ordered In0.125Ga0.875 (I4/mmm) was studied in r2SCAN-L (remark: doubtful: the cell and its end members may not have kept one structure), where its energy of mixing from In and Ga in the I4/mmm structure equals 17.41 meV/atom.